Compound	Symmetry	Method	Calculated band gap [eV]
C3H4FeO5	#7	r²SCAN+U+rVV10	2.22
Zr2Sn	#194	DFT (r2SCAN)	0.00